First-principles data

Within r2SCAN, an O atom (bonded to 4 In; 3.32 Å from the defect) at an O vacancy holding two H (charge 0; as two H on metals; the missing O was bonded to 3 In and 1 Zn; nearest metals In at 2.1 Å, In at 2.3 Å, Zn at 2.3 Å, In at 2.4 Å and Zn at 2.9 Å) in InGaZnO4 in the amorphous state (remark: not checked against measurements; a learned potential made the glass; includes a lasting rearrangement of the glass; with the core hole its sign may differ) is found to have an O 1s binding energy shift in the initial-state approximation, relative to the O mean in the pristine film of 0.27 eV and an O 1s BE shift (initial state only, same atom, defective minus pristine) of 0.26 eV. An O atom (bonded to 1 H at 0.96 Å, 1 Si at 1.83 Å and 1 Hf at 2.19 Å; bonded to the added H; 0.7 Å into the amorphous SiO2 from the interface) at interstitial H (charge +1; 1.5 Å into the amorphous SiO2 from the interface) in a stack of monoclinic HfO2(001) on amorphous SiO2 was studied in r²SCAN ΔSCF on HSE06 geometries (remark: atoms' shifts narrowly missed their lab check; one small model of the interface; includes this model's interface dipole), where its ΔBE of O 1s (reference: mean line inside monoclinic HfO2, defect absent) equals 2.41 eV.